First-principles data

Q: What does r2SCAN give for Pd6Te3Se (R3)?
A: The density of states within about 0.4 eV of the Fermi level is 0.363 states/eV per atom, the highest zone-centre vibration of the computed cell is 201.4 cm⁻¹ and the energy of mixing from Pd3Te2 and Pd3Se2 in the R32 structure is 1.389 meV/atom.

Q: What does SevenNet-0 (machine-learned potential) give for Ba3CoN2O (P4/mmm)?
A: The volume is 22.0 Å³/atom.

Q: What does PBEsol give for B3P2Sb (P-4m2) (remark: without LO-TO splitting)?
A: The highest zone-center phonon frequency is 745 cm-1.

Task: estimate the LDA result for cubic titanium(IV) carbide (+1% uniaxial strain parallel to [111]).
Answer: lowest optical phonon at the zone centre (negative if imaginary) 544.4 cm⁻¹

Q: What does evGW0@r2SCAN give for Sr2CaO3 (P-3m1)?
A: The theoretical smallest direct gap is 5.814 eV.

Q: What does r2SCAN+rVV10 give for SrPtGe2Si (I4mm)?
A: The theoretical band gap is 0.00 eV.

Task: estimate the r2SCAN result for CuAl (Pm-3m) (+1.6% biaxial strain in the (001) plane) (remark: doubtful).
Answer: energy relative to the unstrained cell -3.768 meV/atom

Q: What does BEEF-vdW give for Gd2BiO2 (I4/mmm) (+1% uniaxial strain parallel to [001])?
A: The net magnetic moment is 2.79 μB/atom.